Simulation summary

r2SCAN+rVV10 gives Ba2CuS5U (Cmc21) a hole effective mass along a of 0.99 m0 and a c-axis hole effective mass of 1.0 m0. r2SCAN+U predicts that Bi25FeO39 (P1) has a hole effective mass at 4° from the b axis of 2.4 m0, a hole effective mass at 9° from the normal to the bc plane of 3.8 m0 and a m_h* (10° from c*) of 6.0 m0. r2SCAN+U gives CoMgO5P (P-1) a hole mass 2° off the c-axis of 0.50 m0, a hole mass m_h at 26 degrees from [110] of 2.1 m0 and a hole mass m_h at 2 degrees from [1−10] of 10 m0. r2SCAN predicts that CuMgF5 (Immm) has a hole effective mass along the b axis of 1.6 m0, a c-axis hole effective mass of 10 m0 and a hole effective mass along a of 29 m0. r2SCAN+rVV10 gives MoO2(HPO4)·H2O (P21/m) a hole effective mass along the b axis of 1.7 m0 and a hole effective mass perpendicular to the ab plane of 26 m0. r2SCAN+rVV10 gives Br6Li3Lu (C2/c) a hole effective mass perpendicular to the ab plane of 1.1 m0, a hole effective mass along the b axis of 3.2 m0 and a hole effective mass along a of 3.4 m0. r2SCAN+rVV10 predicts that K4NiP2S8 (P-1) has a hole effective mass at 6° from the b axis of 7.2 m0, a hole effective mass at 6° from the normal to the bc plane of 12 m0 and a hole mass 3° off the c-axis of 22 m0. r2SCAN predicts that BS3Sm (Pna21) has a c-axis hole effective mass of 1.2 m0, a hole effective mass along a of 3.4 m0 and a hole effective mass along the b axis of 4.7 m0. r2SCAN gives AlAsSeZn (R3m) an effective mass of holes in the a–b plane of 0.40 m0 and a c-axis hole effective mass of 1.6 m0. r2SCAN+U+rVV10 predicts that Mn3VI8 (R-3m) has an effective mass of holes in the a–b plane of 1.3 m0. r2SCAN+rVV10 predicts that InLaMnTe3 (Pnma) has a hole effective mass along the b axis of 1.0 m0, a hole effective mass along a of 2.3 m0 and a c-axis hole effective mass of 2.5 m0. r2SCAN+rVV10 gives BeCsTe3Y (Cmcm) a hole effective mass along a of 0.18 m0, a c-axis hole effective mass of 1.6 m0 and a hole effective mass along the b axis of 2.9 m0. r2SCAN predicts that F4HK5 (R-3m) has an effective mass of holes in the a–b plane of 3.0 m0. r2SCAN gives Ca2Na3S6Ta (C2/m) a hole effective mass along a of 0.86 m0, a hole effective mass along the b axis of 0.94 m0 and a hole effective mass perpendicular to the ab plane of 2.3 m0. r2SCAN gives Li6SeO6 (R-3) an effective mass of holes in the a–b plane of 5.1 m0 and a c-axis hole effective mass of 5.8 m0. r2SCAN predicts that O2ScTeTm (P21/m) has a hole effective mass along the b axis of 0.20 m0, a m_h* (2° from c*) of 1.5 m0 and a hole mass 2° off the a-axis of 10 m0. r2SCAN+rVV10 predicts that TlTcBr6 (C2/m) has a hole mass m_h at 3 degrees from [101] of 0.21 m0, a hole mass m_h at 2 degrees from [10−1] of 0.83 m0 and a hole effective mass along the b axis of 12 m0. r2SCAN+U predicts that CrLiO4V (Imma) has a hole effective mass along the b axis of 5.0 m0, a hole effective mass along a of 8.1 m0 and a c-axis hole effective mass of 16 m0. r2SCAN predicts that O7PSr2V (Cm) has a hole mass 3° off the c-axis of 5.2 m0, a hole effective mass along the b axis of 9.2 m0 and a hole effective mass at 3° from the normal to the bc plane of 38 m0. r2SCAN+rVV10 predicts that C11H7ClFN3O (P-1) has a hole effective mass along a of 0.95 m0. r2SCAN+U gives SrMoO3 (Ibam) a hole effective mass along a of 1.8 m0 and a hole effective mass along the b axis of 1.9 m0. r2SCAN gives CN2Nd2O2 (P-3m1) an effective mass of holes in the a–b plane of 3.5 m0 and a c-axis hole effective mass of 2.4 m0. r2SCAN predicts that AgMgO7P2 (C2) has a hole effective mass along the b axis of 8.5 m0, a hole mass m_h at 22 degrees from [101] of 11 m0 and an effective mass of holes in the [10−1] direction of 43 m0. r2SCAN gives Cd2Na3PaS6 (C2/m) a hole effective mass along the b axis of 0.89 m0, a hole mass 5° off the a-axis of 1.1 m0 and a m_h* (5° from c*) of 4.9 m0.